Computed values

Experimentally, bulk GaSb (F-43m) has a band gap of 0.73 eV (298 K). Calculations on the (100) surface of GaSb in I-4m2 (13.6 Å film) with HSEsol yield a theoretical band gap of 0.0 eV.
Calculations on trigonal YSc₂S₃ in P3̄m1 with PBEsol yield a theoretical band gap of 0.0 eV.
When bulk VRu (CsCl type, Pm-3m) is measured, the band gap is 0 eV (a metal, no gap). Calculations on B2 VRu(110) in Pm3̄m (12.6-Å-thick slab) with HSE12s yield a theoretical band gap of 0.0 eV.
With HSEsol+SOC, we obtain for monoclinic Ir₃Rh₅Sn₄ in Pm a theoretical band gap of 0.0 eV.
Calculations on the (0001) surface of NbNi3 in R-3m (19.2 Å film) with r2SCAN yield a theoretical band gap of 0.0 eV.
With PBEsol+DMFT, we obtain for tetragonal Fe₅CoNi₄ in P4/m a theoretical band gap of 0.0 eV.
With HSE06, we obtain for monoclinic Cs₂CuAgCrTe₄ in Cm a theoretical band gap of 0.0 eV.
Calculations on MgV4S8 in F-43m with PBEsol+SOC yield a theoretical band gap of 0.0 eV.